First-principles data

Cd2GeSiN4 in Pc, monoclinic
functional: HSE06@PBE
theoretical E_g (direct): 2.642 eV